Calculated properties

At the DFT-HSE06 level, the (110) surface of Ra2LuMoO6 (Fm-3m) (8.9 Å film) (remark: doubtful: it includes the strain energy of another functional's geometry) shows a surface energy per unit area of 1.07 J/m².

According to DFT-r2SCAN, the (100) face of BaPt2GeBi (P2_1/m, No. 11) (14.3 Å thick film) has a surface energy per unit area of 0.64 J/m².

According to HISS, the (11-20) face of In2Ga2P3As (P3m1, No. 156) (4.0 Å thick film) (remark: doubtful: it includes the strain energy of another functional's geometry) has a surface energy per unit area of 0.51 J/m².

At the r2SCAN+rVV10 level, the (100) surface of Sr4PbS5 (I4/mmm) (6.3 Å film) shows a surface energy per unit area of 1.05 J/m².

At the PET-OMAD-S (machine-learned potential) level, the (010) face of LaY5Bi6 (C2/m, No. 12) (6.7 Å thick film) shows a surface energy per unit area of 1.02 J/m².

According to DFT-r2SCAN, the (110) face of Ti5Co4Cu (P4/mmm, No. 123) (6.2 Å thick film) (remark: doubtful) has a surface energy per unit area of 2.16 J/m².

According to r2SCAN+D3(BJ)-ATM, the (010) face of aluminum(III) oxide (C2/c, No. 15) (5.7 Å thick film) has a surface energy per unit area of 1.93 J/m². As measured, Al2O3 (phase not stated) has a mean surface energy of 0.905 J/m² (polycrystal).

According to BEEF-vdW, the (100) face of Hf3CoGa3 (C2/m, No. 12) (9.3 Å thick film) (remark: doubtful: it includes the strain energy of another functional's geometry) has a surface energy per unit area of 1.90 J/m².

According to DFT-PBEsol, the (010) face of dicesium selenide (Fdd2, No. 43) (14.4 Å thick film) has a surface energy per unit area of 0.07 J/m².

At the DFT-HSE06 level, the (10-10) surface of ThNF (R-3m) (3.4 Å film) shows a surface energy per unit area of 1.23 J/m².

According to DFT-PBEsol, the (100) face of Nb4Pt (Fmmm, No. 69) (5.2 Å thick film) has a surface energy per unit area of 2.64 J/m².

According to DFT-PBEsol, the (010) face of CdZn3S4 (Cm, No. 8) (5.8 Å thick film) has a surface energy per unit area of 0.46 J/m².

According to DFT-r2SCAN, the (010) face of PtAu5 (Cmmm, No. 65) (11.9 Å thick film) has a surface energy per unit area of 1.13 J/m².

At the DFT (LDA) level, the (001) face of FeAl5 (Pmma, No. 51) (13.9 Å thick film) (remark: doubtful: it includes the strain energy of another functional's geometry) shows a surface energy per unit area of 1.49 J/m².

According to DFT-r2SCAN, the (11-20) surface of InGaPSb (P3m1) (8.4 Å film) (remark: doubtful: it includes the strain energy of another functional's geometry) has a surface energy per unit area of 0.23 J/m².

According to DFT-PBEsol, the (010) face of ZrTiMo2C4 (C2/m, No. 12) (7.7 Å thick film) has a surface energy per unit area of 3.18 J/m².